compound & case & theory & remark & result \\
\hline
RuAl(110) with 1.0 Cl per nm² on its terrace & etch step *Ru + *Cl → RuCl(g) (the Ru is an adatom, and takes Cl from the terrace), 1.00 nm² cell & r2SCAN+rVV10 & not checked against measurements; r2SCAN+rVV10's magnetism here may be an artefact; the open-shell product is less sure & overall reaction energy to the desorbed products 5.23 eV \\
the reaction CHC(O)CHC(O)O* → CC(O)CHC(O)O* + H* on Rh(100) & - & optB88-vdW//rev-vdW-DF2 & not checked against measurements & reaction energy E_rxn, non-interacting separate adsorbates 0.04 eV \\
α-cristobalite SiO2(101) with 4.9 single silanols per nm² & reaction O-Al(NMe2)2* + H2O → O-Al(NMe2)(OH)* + HNMe2 (co-reactant's ligand exchange; following O-H* + Al(NMe2)3 → O-Al(NMe2)2* + HNMe2; the grafted Al is bonded to one O and one OH of the surface), 1.63 nm² cell & rev-vdW-DF2//r2SCAN+rVV10 & not checked against measurements & reaction energy ΔE at the best site sampled, with reactants and products at infinite separation -0.55 eV; reaction energy from isolated reactants to adsorbed products (before desorption) -1.67 eV \\
Si(100)-(2×1) with mixed OH/H termination, one OH and one H on every dimer, all OH on a common side of the row & etch step (*Si)2(*SiH)Si(OH) + HBr(g) → (*Si)2SiBr(OH) + *SiH2 (HBr breaking the Si-Si dimer bond), 1.18 nm² cell & RPBE//r2SCAN+rVV10 & not checked against measurements; the surface is metastable, as it has a lower form & reaction energy from the separated reactants to the product -0.24 eV \\
4H-SiC(000-1), with one H on each top C atom & etch step (*Si)2CH2 → the surface without it + CH2(g) (CH2 leaving; once the site has reacted with 1 H2), 0.98 nm² cell & rev-vdW-DF2//r2SCAN+rVV10 & r2SCAN+rVV10 missed its lab check on desorption; on the hexagonally stacked one of this polytype's two terraces & overall reaction energy to the desorbed products 4.55 eV \\
reaction Si2H6* → 2 SiH3* on Ni/Si-terminated NiSi(111) precovered with 1.9 (Cp) per nm² & 1.54 nm² cell & RPBE//rev-vdW-DF2 & not checked against measurements & reaction energy E_rxn, non-interacting separate adsorbates -1.46 eV \\
bare In0.5Ga0.5As(110) & etch step COF2(g) → COF (on 1 As) + F (on 1 In) (COF2 breaking its C-F bond), 1.46 nm² cell & RPBE//r2SCAN+rVV10 & not checked against measurements; the alloy is an ordered stand-in & reaction energy from separated reactants to product -0.26 eV \\
the reaction Si3H8* → SiH3SiH2SiH2* + H* on Si-terminated Mo3Si(110) precovered with 5.9 I per nm² & 1.35 nm² cell & RPBE//rev-vdW-DF2 & not checked against measurements; it may split as it lands & reaction energy E_rxn, non-interacting separate adsorbates 1.26 eV \\
clean germanium (001) surface with a 2×1 reconstruction & reaction Si2Cl6(g) → SiCl3* + SiCl3* (dissociative adsorption; the two halves go to opposite ends of two neighbouring dimers) at whichever two nearby dimer atoms give the lowest path (bare Ge and bare Ge), 2.56 nm² cell & rev-vdW-DF2//r2SCAN+rVV10 & not checked against measurements & reaction energy relative to the separated reactants -1.89 eV \\
H2* dissociation to 2 H* on Al3Ti(110) (Al-terminated, 8.6 I/nm² precoverage) & 1.4 nm² cell & optB88-vdW//rev-vdW-DF2 & not checked against measurements; the surface itself rearranges; the layer rearranges into a lower form than its reference; an adsorbed state may be short-lived; the layer has a lower arrangement that the search missed; the search may have missed a lower arrangement of the layer; may include a further rebuilding of the surface & reaction energy E_rxn, non-interacting separate adsorbates -0.45 eV \\
elementary step CH3N(CH3)CH2CHN(CH3)CH3* → CH3N(CH3)CH2CH* + N(CH3)2* on CoSi2(110) with mixed Co/Si termination & - & rev-vdW-DF2 & not checked against measurements & reaction energy E_rxn, non-interacting separate adsorbates -0.88 eV \\
non-crystalline Y2O3 & reaction Y-O + HBr → Y-Br + H-O of one molecule with one Y-O bond, at one 2.2 Å bond picked for a low transition state, with the attacked Y bonded to 6 O, and the leaving O to 4 Y at angles of 92°, 113° and 136° to the bond & rev-vdW-DF2 on r2SCAN+rVV10 geometries & the same calculation in r2SCAN+rVV10 missed its lab check on reaction energies; a learned potential made the glass; other bonds change too; the search is unsure in glasses with a metal; the molecule falls apart with no barrier; includes a lasting rearrangement of the glass & overall reaction energy from the free gas molecule and guest-free glass to the product (negative if downhill) -1.08 eV \\